Calculated properties

Q: What does r²SCAN+D3(BJ) give for monoclinic Bi₄SeTe₅ (Cm, monoclinic) (4 GPa)?
A: The lattice constant a is 15.16 Å, the lattice constant b is 4.187 Å, the density is 8.599 g/cm³, the mean distance to the nearest neighbour is 2.905 Å and the mean distance from the Bi site to its first shell of neighbours is 3.128 Å.